Computed values

Pb3ZrTi2O9 (lead zirconium titanium oxide) (space group Cm, no. 8), substitutional Nb on the Ti site (Nb_Ti), site 2a at 0.31 0 0.82, in the growth that favours it most by r²SCAN with HSE06 band edges (remark: further charges may be stable) -> formation energy with Fermi level at valence band top (charge +1) -2.03 eV